* MoSi2C3 in P6_3mc: HSE06 volume per atom 11.1 Å3/atom
* ordered cubic perovskite lead indium niobate: LDA volume per atom 13.2 Å3/atom
* Ir7Cu in Fm-3m: OFR2 volume per atom 13.9 Å3/atom
* chalcopyrite cadmium germanium arsenide, at 2 GPa: PET-MAD-S 1.6+D3(BJ) (machine-learned potential) volume per atom 24.1 Å3/atom